Calculated properties

[r²SCAN] Ca2Pd2Cu [Immm]: phonon-limited resistivity at 300 K along the best direction in r2SCAN = 6.61 μΩ cm, ratio of the highest to the lowest resistivity by direction in r2SCAN = 1.76, phonon-limited resistivity at 77 K by Ziman's formula in r2SCAN = 1.51 μΩ cm, rise of the phonon-limited resistivity with temperature at 300 K in r2SCAN = 0.349 % per K, Drude lifetime of the electrons at 300 K in r2SCAN = 27.8 fs, plasma energy in r2SCAN = 4.74 eV
[r²SCAN] LaThP2 [R-3m]: phonon-limited resistivity at 300 K along the best direction in r2SCAN = 15.83 μΩ cm, ratio of the highest to the lowest resistivity by direction in r2SCAN = 1.09, phonon-limited resistivity at 77 K by Ziman's formula in r2SCAN = 2.37 μΩ cm, rise of the phonon-limited resistivity with temperature at 300 K in r2SCAN = 0.37 % per K, Drude lifetime of the electrons at 300 K in r2SCAN = 15.3 fs, plasma energy in r2SCAN = 4.37 eV
[r²SCAN] NaHg3 [Pm-3m]: phonon-limited resistivity at 300 K along the best direction in r2SCAN = 22.77 μΩ cm, ratio of the highest to the lowest resistivity by direction in r2SCAN = 1, phonon-limited resistivity at 77 K by Ziman's formula in r2SCAN = 5.57 μΩ cm, rise of the phonon-limited resistivity with temperature at 300 K in r2SCAN = 0.34 % per K, Drude lifetime of the electrons at 300 K = 6.3 fs, plasma energy in r2SCAN = 5.85 eV
[r²SCAN] Li2NiGa [F-43m]: phonon-limited resistivity at 300 K along the best direction in r2SCAN = 8.28 μΩ cm, ratio of the highest to the lowest resistivity by direction in r2SCAN = 1, phonon-limited resistivity at 77 K by Ziman's formula = 1.20 μΩ cm, rise of the phonon-limited resistivity with temperature at 300 K in r2SCAN = 0.38 % per K, Drude lifetime of the electrons at 300 K in r2SCAN = 12.3 fs, plasma energy in r2SCAN = 6.93 eV